We ran binary-encounter-Bethe (BEB) theory on Hartree-Fock orbitals with an ωB97M-V threshold on gaseous HfCl3(NSi2H6) (name: trichloro(disilylamido)hafnium) (remark: not checked against measurements; Hartree-Fock's electronic state may differ from DFT's) and found that its total ionisation cross section σ_ion for 12 eV electrons is 0.218 Å², its total ionisation cross section σ_ion for 15 eV electrons is 2.05 Å², its total ionisation cross section σ_ion for 20 eV electrons is 7.53 Å², its total ionisation cross section σ_ion for 30 eV electrons is 14.9 Å², its total ionisation cross section σ_ion for 50 eV electrons is 20.5 Å² and its total ionisation cross section σ_ion for 70 eV electrons is 21.6 Å². We ran binary-encounter-Bethe (BEB) theory on Hartree-Fock orbitals with an ωB97M-V threshold on gaseous BCl3 (name: boron trichloride) (remark: not checked against measurements) and found that its total ionisation cross section σ_ion for 12 eV electrons is 0.0356 Å², its total ionisation cross section σ_ion for 15 eV electrons is 0.876 Å², its total ionisation cross section σ_ion for 20 eV electrons is 3.32 Å², its total ionisation cross section σ_ion for 30 eV electrons is 6.86 Å², its total ionisation cross section σ_ion for 50 eV electrons is 9.78 Å² and its total ionisation cross section σ_ion for 70 eV electrons is 10.4 Å². When gaseous CH2FCH=CH2 (name: 3-fluoropropene) is calculated with binary-encounter-Bethe (BEB) theory on Hartree-Fock orbitals with an ωB97M-V threshold (remark: not checked against measurements), the total ionisation cross section σ_ion for 12 eV electrons is 0.264 Å², the total ionisation cross section σ_ion for 15 eV electrons is 0.743 Å², the total ionisation cross section σ_ion for 20 eV electrons is 2.06 Å², the total ionisation cross section σ_ion for 30 eV electrons is 4.55 Å², the total ionisation cross section σ_ion for 50 eV electrons is 6.95 Å² and the total ionisation cross section σ_ion for 70 eV electrons is 7.68 Å². When gaseous GeF4(OMe2) (name: (dimethyl ether)tetrafluorogermanium) is calculated with binary-encounter-Bethe (BEB) theory on Hartree-Fock orbitals with an ωB97M-V threshold (remark: not checked against measurements), the total ionisation cross section σ_ion for 12 eV electrons is 0.0175 Å², the total ionisation cross section σ_ion for 15 eV electrons is 0.221 Å², the total ionisation cross section σ_ion for 20 eV electrons is 1.58 Å², the total ionisation cross section σ_ion for 30 eV electrons is 5.60 Å², the total ionisation cross section σ_ion for 50 eV electrons is 9.98 Å² and the total ionisation cross section σ_ion for 70 eV electrons is 11.7 Å². When gaseous TaCl4(O2CH) (name: tetrachloro(formato)tantalum) is calculated with binary-encounter-Bethe (BEB) theory on Hartree-Fock orbitals with an ωB97M-V threshold (remark: not checked against measurements; Hartree-Fock's electronic state may differ from DFT's), the total ionisation cross section σ_ion for 12 eV electrons is 0.0700 Å², the total ionisation cross section σ_ion for 15 eV electrons is 1.35 Å², the total ionisation cross section σ_ion for 20 eV electrons is 5.57 Å², the total ionisation cross section σ_ion for 30 eV electrons is 11.8 Å², the total ionisation cross section σ_ion for 50 eV electrons is 17.4 Å² and the total ionisation cross section σ_ion for 70 eV electrons is 18.8 Å². We ran binary-encounter-Bethe (BEB) theory on Hartree-Fock orbitals with an ωB97M-V threshold on gaseous CFCl (name: chlorofluoromethylene) (remark: not checked against measurements) and found that its total ionisation cross section σ_ion for 12 eV electrons is 0.0962 Å², its total ionisation cross section σ_ion for 15 eV electrons is 0.516 Å², its total ionisation cross section σ_ion for 20 eV electrons is 1.53 Å², its total ionisation cross section σ_ion for 30 eV electrons is 3.26 Å², its total ionisation cross section σ_ion for 50 eV electrons is 4.92 Å² and its total ionisation cross section σ_ion for 70 eV electrons is 5.43 Å². We ran binary-encounter-Bethe (BEB) theory on Hartree-Fock orbitals with an ωB97M-V threshold on gaseous Si(iPr)F3 (name: trifluoro(isopropyl)silane) (remark: not checked against measurements) and found that its total ionisation cross section σ_ion for 12 eV electrons is 0.0595 Å², its total ionisation cross section σ_ion for 15 eV electrons is 0.509 Å², its total ionisation cross section σ_ion for 20 eV electrons is 2.35 Å², its total ionisation cross section σ_ion for 30 eV electrons is 6.42 Å², its total ionisation cross section σ_ion for 50 eV electrons is 10.5 Å² and its total ionisation cross section σ_ion for 70 eV electrons is 11.9 Å². We ran binary-encounter-Bethe (BEB) theory on Hartree-Fock orbitals with an ωB97M-V threshold on gaseous SnCl3(OCH2CF3) (name: trichloro(2,2,2-trifluoroethoxo)tin) (remark: not checked against measurements) and found that its total ionisation cross section σ_ion for 12 eV electrons is 0.136 Å², its total ionisation cross section σ_ion for 15 eV electrons is 1.34 Å², its total ionisation cross section σ_ion for 20 eV electrons is 4.90 Å², its total ionisation cross section σ_ion for 30 eV electrons is 10.9 Å², its total ionisation cross section σ_ion for 50 eV electrons is 16.8 Å² and its total ionisation cross section σ_ion for 70 eV electrons is 18.6 Å². We ran binary-encounter-Bethe (BEB) theory on Hartree-Fock orbitals with an ωB97M-V threshold on gaseous BaF2 (name: barium difluoride) (remark: not checked against measurements; too low, as an outer core shell is left out) and found that its total ionisation cross section σ_ion for 12 eV electrons is 0.156 Å², its total ionisation cross section σ_ion for 15 eV electrons is 0.840 Å², its total ionisation cross section σ_ion for 20 eV electrons is 2.12 Å², its total ionisation cross section σ_ion for 30 eV electrons is 3.80 Å², its total ionisation cross section σ_ion for 50 eV electrons is 5.30 Å² and its total ionisation cross section σ_ion for 70 eV electrons is 5.81 Å². We ran binary-encounter-Bethe (BEB) theory on Hartree-Fock orbitals with an ωB97M-V threshold on gaseous SiF4(NMe3) (name: tetrafluoro(trimethylamine)silicon) (remark: not checked against measurements) and found that its total ionisation cross section σ_ion for 12 eV electrons is 0.0650 Å², its total ionisation cross section σ_ion for 15 eV electrons is 0.336 Å², its total ionisation cross section σ_ion for 20 eV electrons is 2.31 Å², its total ionisation cross section σ_ion for 30 eV electrons is 7.25 Å², its total ionisation cross section σ_ion for 50 eV electrons is 12.5 Å² and its total ionisation cross section σ_ion for 70 eV electrons is 14.4 Å². We ran binary-encounter-Bethe (BEB) theory on Hartree-Fock orbitals with an ωB97M-V threshold on gaseous BH2(OH) (name: hydroxyborane) (remark: not checked against measurements) and found that its total ionisation cross section σ_ion for 12 eV electrons is 0.00550 Å², its total ionisation cross section σ_ion for 15 eV electrons is 0.285 Å², its total ionisation cross section σ_ion for 20 eV electrons is 1.10 Å², its total ionisation cross section σ_ion for 30 eV electrons is 2.54 Å², its total ionisation cross section σ_ion for 50 eV electrons is 3.80 Å² and its total ionisation cross section σ_ion for 70 eV electrons is 4.16 Å². We ran binary-encounter-Bethe (BEB) theory on Hartree-Fock orbitals with an ωB97M-V threshold on gaseous InCl3(NCMe) (name: (acetonitrile)trichloroindium) (remark: not checked against measurements) and found that its total ionisation cross section σ_ion for 12 eV electrons is 0.449 Å², its total ionisation cross section σ_ion for 15 eV electrons is 2.79 Å², its total ionisation cross section σ_ion for 20 eV electrons is 7.04 Å², its total ionisation cross section σ_ion for 30 eV electrons is 12.8 Å², its total ionisation cross section σ_ion for 50 eV electrons is 17.8 Å² and its total ionisation cross section σ_ion for 70 eV electrons is 18.9 Å². We ran binary-encounter-Bethe (BEB) theory on Hartree-Fock orbitals with an ωB97M-V threshold on gaseous InCl3(AsH3) (name: (arsine)trichloroindium) (remark: not checked against measurements) and found that its total ionisation cross section σ_ion for 12 eV electrons is 0.137 Å², its total ionisation cross section σ_ion for 15 eV electrons is 2.26 Å², its total ionisation cross section σ_ion for 20 eV electrons is 6.58 Å², its total ionisation cross section σ_ion for 30 eV electrons is 12.1 Å², its total ionisation cross section σ_ion for 50 eV electrons is 16.5 Å² and its total ionisation cross section σ_ion for 70 eV electrons is 17.2 Å². We ran binary-encounter-Bethe (BEB) theory on Hartree-Fock orbitals with an ωB97M-V threshold on gaseous AsO2H (name: hydridodioxoarsenic) (remark: not checked against measurements) and found that its total ionisation cross section σ_ion for 12 eV electrons is 0.0120 Å², its total ionisation cross section σ_ion for 15 eV electrons is 0.331 Å², its total ionisation cross section σ_ion for 20 eV electrons is 1.48 Å², its total ionisation cross section σ_ion for 30 eV electrons is 3.40 Å², its total ionisation cross section σ_ion for 50 eV electrons is 5.22 Å² and its total ionisation cross section σ_ion for 70 eV electrons is 5.82 Å². When gaseous InCl(OH)2 (name: chlorodihydroxoindium) is calculated with binary-encounter-Bethe (BEB) theory on Hartree-Fock orbitals with an ωB97M-V threshold (remark: not checked against measurements), the total ionisation cross section σ_ion for 12 eV electrons is 0.0397 Å², the total ionisation cross section σ_ion for 15 eV electrons is 0.824 Å², the total ionisation cross section σ_ion for 20 eV electrons is 2.86 Å², the total ionisation cross section σ_ion for 30 eV electrons is 5.81 Å², the total ionisation cross section σ_ion for 50 eV electrons is 8.75 Å² and the total ionisation cross section σ_ion for 70 eV electrons is 9.70 Å². When gaseous SiFCl2I (name: dichlorofluoroiodosilane) is calculated with binary-encounter-Bethe (BEB) theory on Hartree-Fock orbitals with an ωB97M-V threshold (remark: not checked against measurements), the total ionisation cross section σ_ion for 12 eV electrons is 0.649 Å², the total ionisation cross section σ_ion for 15 eV electrons is 2.19 Å², the total ionisation cross section σ_ion for 20 eV electrons is 5.42 Å², the total ionisation cross section σ_ion for 30 eV electrons is 9.82 Å², the total ionisation cross section σ_ion for 50 eV electrons is 13.2 Å² and the total ionisation cross section σ_ion for 70 eV electrons is 13.8 Å².